At the RPBE//r²SCAN+rVV10 level, the etch step (*F)2(*O)2(*OH)Zn → the surface without it + ZnF2(g) (ZnF2 leaving; once the site has reacted with 2 HF) on bare amorphous InGaZnO4 surface (1.16 nm² surface cell) (remark: not checked against measurements; one patch of a glass that a learned potential made; other bonds change too; the products lie above the transition state; the saddle covers only part of the step) shows a ΔE‡ of 1.22 eV and a max_(i<j) (E_j − E_i) along the reaction path, including desorption of 1.42 eV.
At the rev-vdW-DF2 level, the surface reaction MoO2Cl2(ads) + B(ads) → MoO2Cl(ads) + BCl(ads) on Mo(110) bearing 23.2 preadsorbed B per nm² (surface cell area 1.12 nm²) (remark: this method missed its lab check on clean surfaces' barriers; the barrier may be far too high, as the path may not begin at the reactant's lowest pose) shows an activation energy relative to the separately adsorbed reactants of 2.32 eV.
According to optB88-vdW//r²SCAN+rVV10, the reaction Ru(tmm)(CO)3 → C7H5O3Ru* + H* (by C-H scission; Ru(tmm)(CO)3 = tricarbonyl(trimethylenemethane)ruthenium) at a full inhibitor layer of acetylacetone (enol) (bound by Hacac → C5H7O2* + ½ H2; 2.5 per nm²), less one molecule per cell, on bare Ru(0001) (1.57 nm² cell) (remark: not checked against measurements) has an energy change of reaction from isolated reactants to adsorbed products of -2.28 eV.
According to CCSD(T)//ωB97X-D3(BJ), the gas-phase dissociation SiH3CH2SiH2Me → SiH3CH2SiH2 + CH3 (parent molecule: 1,3-disilabutane) (remark: not checked against measurements) has a D_0 of 3.78 eV.
According to DFT (PBEsol), substitutional Si at the Hf site in amorphous HfO2 between two Ru(0001) electrodes (3.0 Å from the outermost atomic plane of the electrode at interface 1, coordinated by 5 O and 3 Ru, 10.5×10¹³ cm⁻²) (remark: one site in one model; includes another atom's leaving its site; includes a wider rearrangement of the stack; only its sign was checked against measurements) has a change in electron barrier height, ΔΦ_B,n (positive = higher EWF) of -0.65 eV.
According to HSE06-D3(BJ)//r²SCAN+rVV10, the reaction AsH3(g) → AsH2* + H* (dissociative adsorption) at the two atoms of one dimer (bare Si and bare Si) on clean Si(001)-(2×1) surface (2.36 nm² surface cell) (remark: not checked against measurements) has a binding energy before reaction (negative if bound) of -1.20 eV and an energy of the product relative to the separated reactants of -2.60 eV.
According to HSE06 hybrid DFT, beryllium-site lithium (Li_Be) in alpha-beryllium oxide (remark: a lower state may be missing; a further charge may be stable; not checked against measurements) has a most positive thermodynamically stable charge state of 1 e and a lowest stable net charge of -1 e.
At the r²SCAN+rVV10 level, a surface Ir atom (bonded to 9 Ir, and to Si of the adsorbate; 1.2 Å below the adsorbate-free surface's top heavy atom) beside reacted SiH3 (split into Si (on Ir and O), OH (with O from the slab, with no bond to the surface) and 2 × H (on Ir)) on Ir(111)-(2×2)-O (θ = 1/4, fcc sites) (adsorption density 0.98 nm⁻²) (remark: other products may be lower) shows a min. Ir-Ir bond distance of 2.62 Å, a longest Ir–Ir bond length of 2.85 Å and a distance from surface Ir to the bonded Si atom of the adsorbate of 2.27 Å.
At the dielectric-dependent range-separated hybrid r²SCAN level, free-standing hexagonal BN monolayer with one B atom replaced by Si shows an equilibrium charge state at midgap of 0.00 e, a maximum stable defect charge q_max of 1 e and a lower end of the range of stable charges of -1 e.
At the RPBE + Boltzmann transport level, AlB2-type magnesium diboride (remark: the same calculation in r2SCAN missed its lab check) shows an electron mean free path λ along a at 295 K, from the ρλ product and the phonon-limited resistivity of 12.9 nm, an EMFP at 295 K, ∥ c (ρλ product / phonon-limited resistivity) of 17.7 nm, an electron mean free path along [100], weighted by contribution to the current, at 295 K of 17.4 nm and a current-weighted electron MFP along c at 295 K of 19.6 nm.
According to ωB97X-D3(BJ), gaseous TaMeCl4⁻ (doublet, anion of: tetrachloro(methyl)tantalum) has a zero-point vibrational energy of 1.080 eV.
According to HSE06 on r²SCAN geometries, the nearest metal to an H on metal at an O vacancy holding one H (charge +1) in amorphous gallium zinc oxide with an atomic Ga:Zn ratio of 1:2 (remark: such values missed their lab check; a learned potential made the glass; some sites include a lasting rearrangement of the glass) has a magnitude of the ⁷¹Ga quadrupole coupling constant C_Q, averaged over 4 sites where the metal is Ga of 22.7 MHz, a minimum absolute ⁷¹Ga quadrupolar coupling constant C_Q among 4 sites where that atom is Ga of 9.2 MHz, a ⁷¹Ga QCC magnitude (C_Q), max. of 4 sites where the metal is Ga of 35.9 MHz and a 1σ width of the distribution of ⁷¹Ga quadrupolar coupling magnitudes C_Q over 4 sites where that atom is gallium of 12.1 MHz.
At the r²SCAN + Boltzmann transport with a constant mean free path level, parkerite (Ni3Bi2S2) (r2SCAN-optimized geometry, lattice parameters a > b > c) (remark: this method missed its lab check; the bands' parts of the mean Hall coefficient nearly cancel, so unequal scattering could change even its sign) shows a Hall carrier density at 295 K from the absolute value of the average Hall coefficient of 5.45 ×10²² cm⁻³ and a Hall mobility per nm of mean free path at 295 K of 0.532 cm²/(V s).
At the PBE0-D3(BJ)/SMD//B3LYP-D4 level, the aqueous cleavage of the Si-As bond of Si(OH)3-AsH2 (a cluster model of arsenic-doped silicon) by HF2⁻ (3 additional explicit H₂O, etchant at 1 mol L⁻¹, associative reaction path) (remark: this method missed its lab check; in ωB97M-V/SMD it lies below a neighboring minimum, so is no barrier from that side) shows a relative free energy of TS2 at 25 °C (Si-As cleavage, separated reactants taken as zero) of 36.4 kJ/mol and a free energy of the third activated complex (H transfer) relative to the sum of the individual reactant free energies at 25 °C of 8.7 kJ/mol.
At the RPBE//r²SCAN+rVV10 level, the reaction Hthd → thd* + H* (by O-H scission; Hthd = 2,2,6,6-tetramethyl-3,5-heptanedione (enol)) on bare copper(111) (1.48 nm² supercell) (remark: not checked against measurements) shows an energy change of reaction from isolated reactants to adsorbed products of 1.51 eV.
At the rev-vdW-DF2 level, the Rh(100) slab with a single O-for-Rh substitution at 1.8 Å depth (oxygen relaxes away from the ideal site) (remark: metastable, as the impurity lies over 1 eV lower away from the site) shows a height h of O above the top atoms of the bare surface of -2.45 Å, a shift of O from its lattice site of 1.04 Å, a distance from the oxygen atom to its nearest rhodium neighbor of 1.98 Å, an O Bader charge of -0.74 e and a Δr_max (host atoms) of 0.11 Å.
According to r²SCAN+rVV10, bis(acetylacetonato)dioxomolybdenum adsorbed on hydroxylated m-ZrO2(-111) surface (4.5 bridging OH/nm²) (1.33 nm² supercell) (remark: includes a rearrangement of the surface) has a change in surface dipole moment per simulation cell upon adsorption (positive when its positive end faces outward) of 0.89 e Å and a ΔE_ZPE of adsorption of 0.07 eV.
According to HSE06 on r²SCAN geometries, an O atom (bonded to 1 In, 1 Ga and 2 Zn at 1.87 to 2.47 Å) in amorphous In-Ga-Zn-O (In:Ga:Zn = 2:2:1) (defect-free quenched configuration #4) (remark: such values missed their lab check; a learned potential made the glass) has a C_Q (e²qQ/h) of ¹⁷O of 3.97 MHz.
At the LAK on r²SCAN geometries level, an O atom (neighbours Ga at 1.83 Å (which has 4 O), Zn at 2.05 Å (4 O), Zn at 2.20 Å (4 O), In at 2.24 Å (5 O); 3.28 Å from the defect) at an O vacancy (charge +2; the missing O was bonded to 1 Ga and 3 Zn; nearest metals Zn at 2.1 Å, Zn at 2.4 Å, Ga at 2.5 Å, Ga at 2.9 Å and Zn at 3.2 Å) in amorphous In-Ga-Zn-O (In:Ga:Zn = 1:3:6) (remark: such values missed their lab check; a learned potential made the glass; the structure isn't a minimum in HSE06; includes a lasting rearrangement of the glass) shows a C_Q (e²qQ/h) of ¹⁷O of -2.36 MHz and an electric field gradient asymmetry parameter of 0.76.
According to r²SCAN+rVV10, the reaction Hf-O + H2O → Hf-OH + H-O of one molecule with one Hf-O bond in amorphous-phase HfO2 (at the product geometry, for one 2.48 Å bond chosen as representative, which had 7 O around the attacked Hf and 3 Hf around the leaving O, at 96° and 138° to the bond) (remark: a learned potential made the glass; other bonds change too; the search may have missed a lower form) has a q_Bader(attacked Hf) of 2.62 e, a Bader charge on the leaving O atom of -1.35 e, a partial charge (Bader) on the molecule's O of -1.31 e and a Bader charge on the transferred H atom of 0.63 e.
According to harmonic transition-state theory on RPBE//rev-vdW-DF2, the loss of one H atom from adsorbed CH2OH to the Al/Ni-terminated NiAl(110) surface, leaving CHOH* and H* has a log10(k_f/s⁻¹) at 200 °C of 4.2, a log10(k_f/s⁻¹) at 300 °C of 5.7, a log10(k_f/s⁻¹) at 400 °C of 6.7 and a log10 of the backward rate constant in site⁻¹ s⁻¹ at 300 °C and unit coverages of 9.1.
According to optB88-vdW//rev-vdW-DF2, Al(N(CH3)2)2(EtCp) adsorbed on Al-terminated RuAl(100) (remark: the same calculation in rev-vdW-DF2 missed its lab check) has an adsorption energy E_ads (negative = bound) of -3.36 eV and a reaction energy to form it from solid aluminum and gaseous CH4, NH3 and H2 of 6.63 eV.
At the r2SCAN meta-GGA level, an O atom (bonded to 2 Ga and 2 Zn; 2.48 Å from the defect) (the lower in shift of 2 such) at an O vacancy holding two H (charge 0; as two H on metals; the missing O was bonded to 1 Ga and 3 Zn; nearest metals Ga at 1.8 Å, Zn at 2.0 Å, Zn at 2.2 Å, Zn at 2.2 Å and Ga at 3.0 Å) in amorphous In-Ga-Zn-O (In:Ga:Zn = 1:3:2) (remark: not checked against measurements; a learned potential made the glass; with the core hole its sign may differ) shows an initial-state contribution to the O 1s binding energy shift from the average over O atoms in the defect-free film of 0.10 eV and an O 1s binding energy shift in the initial-state approximation, relative to the same atom without the defect of 0.04 eV.
At the a collision-limit estimate on r²SCAN-D4//PBE0-D3(BJ) level, the gas-phase reaction AlMe2(vinyl) → AlMe2 + vinyl (remark: not checked against measurements) shows a log10 k_∞ (s⁻¹), upper bound, 200 °C of -20.5, a log10 k_∞ (s⁻¹), upper bound, 300 °C of -13.7 and a log10 k_∞ (s⁻¹), upper bound, 400 °C of -8.9.